Within optB86b-vdW, Ca₃Sb₂I₆ (R3̄m) is found to have a mass density of 4.41 g/cm³ and a ΔE vs. competing phases of 37 meV/atom.

Cd₄RhCsAs₂ (P4/mmm) was studied in DFT-r2SCAN, where its charge-current spin polarization Pj (majority spin positive) equals 0.0 %, its smallest principal plasma frequency equals 2.24 eV, its ħω_p (largest principal component) equals 2.53 eV, its resistivity–mean free path product equals 41.8 10⁻¹⁶ Ω m², its product of bulk resistivity and mean free path along the most favourable axis equals 41.2 10⁻¹⁶ Ω m² and its highest ρλ among the transport axes equals 43.1 10⁻¹⁶ Ω m².

Mg2Cd (I41/amd) was studied in DFT-r2SCAN, where its width of the spectral range with hyperbolic behavior equals 0.00 eV, its chroma in the L*a*b* color space equals 0.00, its CIE L* equals 95, its color coordinate a* equals 0.00, its b* equals 0.00 and its minimum plasma energy over polarizations equals 6.89 eV.

Ge19Sb4I4 (P-43n) was studied in r2SCAN+rVV10, where its atomic volume equals 24.1 A^3/atom.

IrSn₃PO₄ (R3) was studied in r2SCAN+rVV10, where its total magnetic moment per atom equals 0.00 μB per atom.

Hg₅O₂ (P1̄) was studied in rVV10, where its ΔHf equals -0.19 eV per atom.

Zr₂PCl₂ (P3̄m1) was studied in r2SCAN+rVV10, where its charge-current spin polarization Pj (majority spin positive) equals 0.0 %, its root mean square Fermi velocity equals 7.71 10⁵ m/s, its smallest principal plasma frequency equals 0.46 eV, its resistivity–mean free path product equals 20.4 10⁻¹⁶ Ω m², its product of bulk resistivity and mean free path along the most favourable axis equals 13.6 10⁻¹⁶ Ω m² and its ħω_p (largest principal component) equals 5.37 eV.

Within DFT-r2SCAN, Zr₃Sb (Pm3̄n) is found to have a total magnetic moment per atom of 0.00 μB per atom.

ZnAl (R-3m) was studied in DFT-r2SCAN, where its ΔHf equals 0.02 eV per atom.

TaLaSr₂O₆ (P2₁/c) was studied in DFT-r2SCAN, where its r2SCAN-calculated ε_inf equals 4.11.

Within r2SCAN, from the optical spectrum, hexagonal HfB₂ is found to have a Drude plasma energy ħω_p of 4.82 eV.

Measurements on LuSi2 (phase not stated) find a density of 7.81 g/cm³ (X-ray density). LuSi₂ (P6/mmm) was studied in DFT-r2SCAN, where its mass density equals 7.14 g/cm³, its ΔE vs. competing phases equals 138 meV/atom, its cohesive energy of the solid equals 4.98 eV per atom and its electronic DOS g(EF) equals 0.59 per eV per atom.

Within r2SCAN+D4, GaSCl (Pnnm) is found to have a ΔHf of -1.08 eV per atom.

TaZr₃CN₃ (P4/mmm) was studied in DFT-r2SCAN, where its mass density equals 8.93 g/cm³ and its cohesive energy of the solid equals 7.46 eV per atom.

BaAsS₃ (P2₁/c) was studied in DFT-r2SCAN, where its atomic volume equals 28.1 A^3/atom.

Within r2SCAN+rVV10, CdK₄As₂ (R3̄m) is found to have a lowest Γ-point optical vibrational wavenumber of 38 cm-1 and a highest zone-centre vibrational frequency including the LO shift of 276 cm-1.

Ga4P3HS (Pmn21) was studied in DFT-HSE06, where its calculated Eg (direct) equals 2.53 eV.

Within DFT-r2SCAN, BaTeO₃ (Pna2₁) is found to have a mass density of 5.60 g/cm³, a ΔE vs. competing phases of 38 meV/atom and a cohesive energy of the solid of 4.62 eV per atom.

Within DFT-r2SCAN, YAl3 (I4/mmm) is found to have a total magnetic moment per atom of 0.00 μB per atom.

SnLiSb (F4̄3m) was studied in DFT (LDA), where its ΔHf equals -0.25 eV per atom.

Within DFT-r2SCAN, Be₃PtIr₅ (I4mm) is found to have a TD-DFT reflectivity R at λ = 58.4 nm of 29.5 %, a TD-DFT reflectivity R at λ = 30.4 nm of 2.16 %, a TDDFT absorption depth at 58.4 nm of 4.5 nm and a TDDFT absorption depth at 30.4 nm of 14.3 nm.

Within DFT-r2SCAN, CaLuPd2 (Fm-3m) is found to have an intrinsic resistivity at 300 K of 7.2 μΩ·cm.

Within DFT-r2SCAN, W₃LaO₉ (P4/mmm) is found to have an atomic volume of 13.5 A^3/atom.

SbAsOS2 (P21/c) was studied in DFT-r2SCAN, where its CBM effective mass equals 0.60 m_e.